Computed values

When Ge on Si's site next to a vacancy of Si in β-Si3N4 (space group P63/m) (charge -2, on the N site with 3 Si at 1.73 Å) is calculated with r2SCAN, the Bader charge of one N atom 5.0 Å from the defect center is -2.34 e.